Computed values

Calculations on K2VO2(PO4) in Cc with r²SCAN yield a net magnetization of 0.0 μB/atom.

Calculations on GaP doped to 10^17.75 cm⁻³ with carbon and heat-treated at 500 °C following growth at 1000 °C in 10^−2 bar of hydrogen with the anion chemical potential a fraction 0 of the way from the anion-poor to the anion-rich limit with HSE (33% exact exchange) defect energies in mass action (remark: in holes, at the solubility limit) yield a log₁₀ of the upper limit on doping in cm⁻³ of 15.72.

Calculations on GaP, doped with 10^18.95 cm⁻³ Be, grown at 1000 °C with anion share 0.45 with r2SCAN yield a common logarithm of the number of holes per cubic centimeter of 18.95, an acceptor ionization energy of 0.0392 eV, a log₁₀ of the charge carried by compensating defects in e per cm³ of 12.52 and a supersaturation in energy terms of -0.700 eV.

Calculations on NbSBr in I-4m2 with r²SCAN yield an atomic volume of 23 A^3/atom.